Calculated properties

1. Cd2Zn2S3Se (P3m1), +0.5% uniaxial strain along [0001]: HSE06@PBE calculated minimum vertical band gap 2.161 eV
2. Sn3S2Se (P-3m1), on the lattice of Pb3S2Se: GGA-PBEsol bulk modulus K 42 GPa
3. SnSb$_2$Te$_4$, 2D slab, -1.2% biaxial strain in its plane: GGA-PBE (remark: without LO-TO splitting) highest Γ-point phonon frequency 167 cm-1
4. MgCd$_3$Sn$_2$O$_6$ (P3m1), on the lattice of MgCd3Zn2O6: GGA-PBEsol mean nearest-neighbor separation 2.064 Å, Sn-site bond length averaged over the 4 nearest neighbours 2.193 Å
5. FePd (R-3m): GGA-PBEsol density of electronic states g(E) within roughly 0.2 eV on either side of the Fermi level 0.936 states/eV per atom, average electron speed at the Fermi level 3.626 10⁵ m/s, electron spin polarization in an energy window around E$_F$ -69.42 %, largest atomic spin magnetic moment 2.998 Bohr magnetons; vs expt.: FePd (CuAu (L1_0) type, ordered, P4/mmm): ordered moment = 2.9 μB (for Fe, extrapolated to 0 K, neutron diffraction and magnetization)
6. SnGe$_5$ (C2/m), -0.5% biaxial strain in the (001) plane: GGA-PBE unit cell dimension a 13.79 Å, cell parameter along the b axis 4.164 Å, unit cell dimension c 11.85 Å, density 5.193 g/cc, mean nearest-neighbor separation 2.517 Å, smallest first-neighbour distance of tin 2.642 Å
7. InP (P-6m2): GGA-PBE density of electronic states g(E) within roughly 0.2 eV on either side of the Fermi level 0.486 states/eV per atom, average electron speed at the Fermi level 8.331 10⁵ m/s, relative energy vs. the sphalerite-type polymorph 411.8 meV atom⁻¹
8. FeCoB$_2$ (Amm2): GGA-PBEsol heat of formation -0.4 eV/atom